## CoRhAs2S2 (space group P21, no. 4)
r²SCAN results
remark: doubtful
conduction-band effective mass: 3.59 mₑ

## Pt3Pd5 (space group R-3m, no. 166)
AM05 results
density of states within about 0.4 eV of the Fermi energy: 1.671 states/eV per atom

## Ag5F3Br2 (space group C2/m), neutral Ag vacancy (4-fold site), 30-atom cell
HSE results
calculated maximum bandgap in the neighbourhood of the Fermi energy: 1.652 eV
calculated energy separation between the highest filled and lowest empty states: 0.000 eV

## Y6AsSe5 (space group C2/m, no. 12), (0 1 0) face, 12.1 Å film
GAM results
density of states within about 0.2 eV of the Fermi energy: 0.519 states/eV per atom

## PdGaO2 (space group R-3m, no. 166), (11-20) face, 7.3 Å film
PBEsol+DMFT results
max. long-lived d moment (PM state): 0.179 μ_B
maximum instantaneous local moment of a d shell: 0.914 μ_B
effective mass enhancement: 1.487

## W2Al5 (space group P4/mbm, no. 127), (1 0 0) face, 4.6 Å film
HSE results
density of states within about 0.2 eV of the Fermi energy: 0.434 states/eV per atom

## Mg2Pd (space group I4/mcm), (101) surface, 10.5 Å film
GGA-PBEsol results
calculated band gap E_g: 0.00 eV

## Ba2AgCu3As4 (space group P-4m2, no. 115)
SOGGA results
density of states within about 0.4 eV of the Fermi energy: 0.372 states/eV per atom